The reaction N-H* + HfCl4 → N-HfCl3* + HCl on non-crystalline Si3N4 with areal densities of 4.3 F and 4.3 NH per square nanometre (surface cell area 1.16 nm², p = 10 Pa) was studied in transition-state theory on HSE06-D3(BJ)//r2SCAN+rVV10 (remark: r2SCAN+rVV10 missed its lab check on sticking probabilities; its edge-sharing tetrahedra may be unusually reactive; one patch of a glass that a learned potential made; the slab has a lower form; with estimated vibrations), where its log10 of the net rate per site in s⁻¹, ignoring competing reactions (150 °C) equals 0.2, its log10 of the net rate per site in s⁻¹, ignoring competing reactions (250 °C) equals 0.3, its log10 of the net rate per site in s⁻¹, ignoring competing reactions (350 °C) equals 0.3 and its log10 of the net rate per site in s⁻¹, ignoring competing reactions (450 °C) equals 0.3.

Within optB88-vdW//rev-vdW-DF2, NH2* → NH* + H* on Hf/N-terminated HfN(100) (remark: the same calculation in rev-vdW-DF2 missed its lab check; the program warned about an electronic state) is found to have an activation barrier from the adsorbed reactant of 1.81 eV.

the gas-phase dissociative ionization e⁻ + AlMe2(OtBu) → AlMe(OtBu)⁺ + CH3 + 2 e⁻ was studied in PBE0-D3(BJ)//ωB97X-D3(BJ) (remark: not checked against measurements), where its thermochemical threshold energy at 0 K equals 9.64 eV.

gaseous ReBr was studied in PBE0-D3(BJ) (remark: a ground state's spin is unsure), where its dipole moment equals 2.31 D, its HOMO energy equals -5.41 eV, its calculated HOMO-LUMO gap equals 2.05 eV, its zero-point energy equals 1.7 kJ/mol, its standard entropy at 298 K equals 275 J/(mol K) and its harmonic wavenumber of the strongest infrared band equals 284 cm-1.

Sn on Ti's site in anatase TiO2 [I41/amd] (charge +1, spin 1/2, about C2v symmetry, nucleus: Ti with 6 O at 1.81 to 2.13 Å, 2.13 Å from the atom with the most spin, mean of 2 alike) was studied in r2SCAN on HSE06 geometries (remark: in a test radical the isotropic part was over 25% off the all-electron value), where its isotropic ⁴⁷Ti hyperfine coupling a equals 4.05 MHz and its axial ⁴⁷Ti hyperfine coupling b (A∥ = a + 2b) equals -0.18 MHz.

A Cl atom (bonded to B, and to Ru of the surface; one of 2 alike) of intact adsorbed BCl3 on bare (110) face of RuAl (coverage 1.00 × 10¹⁴ cm⁻²) was studied in r2SCAN ΔSCF on r2SCAN+rVV10 geometries (remark: its lab check passed, but had no case like this; at best metastable, as a reacted form is lower), where its core-level Cl 2p3/2 binding energy (from the Fermi level, calibrated to one measured line) equals 200.76 eV.

The reaction O-SiMe3* + NH3 → O-H* + SiMe3(NH2) (inhibitor's displacement; following O-H* + SiMe3(NMe2) → O-SiMe3* + HNMe2; the grafted Si is bonded to one O of the surface) on α-phase Al2O3(0001) surface after hydroxylation, with an areal density of bridging OH of 15.3 nm⁻² (1.37 nm² surface cell) was studied in rev-vdW-DF2//r2SCAN+rVV10 (remark: not checked against measurements), where its activation barrier (from the adsorbed state) equals 2.08 eV, its transition-state energy (relative to the separated reactants) equals 1.61 eV and its reverse barrier (from the adsorbed products) equals 1.81 eV.

Within HSE06 on r2SCAN geometries, an O atom (neighbours Ga at 1.86 Å (which has 4 O), Ga at 1.89 Å (3 O), Ga at 1.91 Å (5 O); 3.21 Å from the defect) at an O vacancy (charge +1; the missing O was bonded to 3 Ga; nearest metals Ga at 1.6 Å, Ga at 1.7 Å, Ga at 2.6 Å, Ga at 3.3 Å and Ga at 3.4 Å) in amorphous Ga-Zn oxide (Ga:Zn = 5:1) (remark: not checked against measurements; a learned potential made the glass; the structure isn't a minimum in HSE06; this form is never the stable one in HSE06) is found to have an isotropic ¹⁷O hyperfine coupling of -17.3 MHz, a principal ¹⁷O hyperfine value (smallest in size) of -8.3 MHz, a principal ¹⁷O hyperfine value (middle in size) of -8.5 MHz and a principal ¹⁷O hyperfine value (largest in size) of -35.1 MHz.

a polar o-phase (Pca21) HfO2 (101) film with 8 layers of metal ions and vacuum on both sides (polar axis c, with 1 × (O²⁻ added on the positive face and O²⁻ taken off on the negative face) per 36 Å² cell) was studied in one-shot HSE06 on r2SCAN+rVV10 orbitals and geometries (remark: not checked against measurements; the k-mesh can miss a band edge), where its ionisation energy (polarization's positive face) equals 7.23 eV, its ionisation energy (polarization's negative face) equals 5.91 eV, its electron affinity (polarization's positive face) equals 2.67 eV, its electron affinity (polarization's negative face) equals 1.35 eV and its calculated band gap (counting any surface states) equals 4.6 eV.

An In atom (bonded to 5 O at 1.97 to 2.38 Å) in amorphous In2O3 (defect-free, quenched sample 4) was studied in r2SCAN with semicore states (remark: such values missed their lab check, which had only other elements; a learned potential made the glass), where its quadrupole coupling C_Q of ¹¹⁵In equals -422 MHz.

Mo_5 on the (101) face of α-cristobalite SiO2, single silanol number 4.9 OH/nm² was studied in r2SCAN+rVV10 (remark: this method missed its lab check; reactions weren't searched for, so a lower one may exist), where its energy of a form that breaks surface bonds, relative to the lowest intact form equals -1.98 eV.

Within LAK on r2SCAN geometries, an In atom (with a share of the trapped electrons; neighbours O at 2.08, 2.11, 2.29 and 2.32 Å; nearest metal In at 2.84 Å; 2.73 Å from the defect) at interstitial H (charge -1; as a hydroxyl; nearest metals In at 2.6 Å, In at 2.6 Å, In at 2.7 Å, Ga at 2.8 Å and Ga at 2.9 Å) in amorphous indium gallium oxide with an atomic In:Ga ratio of 3:1 (remark: such values missed their lab check, which had only other elements; a learned potential made the glass; it may ionize in a larger cell; metals trap two of the electrons, and in HSE06 such forms are almost never as stable as charge +1) is found to have a quadrupole coupling C_Q of ¹¹⁵In of 286 MHz and a field-gradient asymmetry η of 0.61.

Cl on a lattice site (Cl(C)) in diamond (carbon) (charge +1, spin 1, about C2v symmetry, nucleus: Cl with 4 C at 1.69 to 2.03 Å, part of the defect, 2.03 Å from the atom with the most spin) was studied in DD-PBE0 on HSE06 geometries (remark: the sign means little, as η is near 1), where its quadrupole coupling eQVzz/h of ³⁵Cl equals 53.3 MHz.

Within HSE06, a substitutional Cu impurity at the Si site (Cu(Si)) in disilicon dinitride oxide (Si2N2O) [Cmc2_1] (charge 0, spin 3/2, about C1 symmetry, nucleus: N with 2 Si at 1.75 to 1.77 Å and 1 Cu at 1.89 Å, 1.89 Å from the atom with the most spin) is found to have a principal ¹⁴N hyperfine value (smallest in size) of 7.87 MHz, a principal ¹⁴N hyperfine value (middle in size) of 16.4 MHz, a principal ¹⁴N hyperfine value (largest in size) of 43.2 MHz and a core-polarization part of the isotropic ¹⁴N hyperfine coupling of -14.1 MHz.

the gas-phase dissociation MoCl3(NCMe)2⁺ → MoCl3(NCMe) + MeCN⁺ (NCMe: acetonitrile) was studied in ωB97M-V//ωB97X-D3(BJ) (remark: not checked against measurements), where its dissociation energy at 0 K equals 6.82 eV.

Within ωB97M-V/SMD//B3LYP-D4, the intermediate in the aqueous oxidation of the Si-Ge bond of SiF3-GeH3 (a cluster model of SiGe) by HO2⁻ (3 further explicit waters, etchant at 1 mol/L, multistep oxidation; at this point: adduct) is found to have a Si-Ge Wiberg bond order (bond to the leaving group) of 0.84, an intrinsic atomic orbital charge on the central Si of 1.68 e, an intrinsic atomic orbital charge on the leaving Ge of 0.11 e and a Si-O Wiberg bond order (new bond) of 0.56.